{"compound": "orthorhombic AgLi₂O₄P", "space_group": "Pmn2₁", "method": "a calculation of effective masses (r²SCAN on HSE06's structure, without spin-orbit coupling)", "holes' distance to the next band at their edge [eV]": 0.00}